Crystal  Space group  System  Functional  Remark  Result
orthorhombic KSnH  Ama2, No. 40  biaxial ε∥ = -3%, (001) plane  hybrid DFT (HSE06)  doubtful: the cells may differ in a second way, such as a distortion that only some of them made, so their differences needn't come from the stated change  volume 27.7 Å³/atom
monoclinic In2BNP2  Cm, No. 8  -  DFT (LDA)  -  energy of formation -0.18 eV/atom